compound; space group; system; method; result
Ca3HfSn2N6; P-3m1; -; r2SCAN+rVV10; "density 6.64 g/cm³; energy above competing phases 0 meV/atom; cohesive energy 5.18 eV/atom"
delafossite ScAgO2; R-3m; gap: G0W0, wavelength: 193, thickness: 500; r²SCAN; calculated Kane energy of the transition across the least direct gap 3.60 eV
Pr4BiPdSe3; Amm2; -; r2SCAN+rVV10; energy of formation -1.64 eV/atom
tetragonal Cd2Cs4GeSiTe8; P-42m; -; r2SCAN+rVV10; lattice thermal conductivity in its best direction at 300 K by the Boltzmann equation in r2SCAN 1.28 W/(m K)